Simulation summary

At the DFT-HSE06 level, ZnGaAlSO3 in P1 shows an average nearest-neighbor distance around O (CN = 3) of 1.878 angstrom.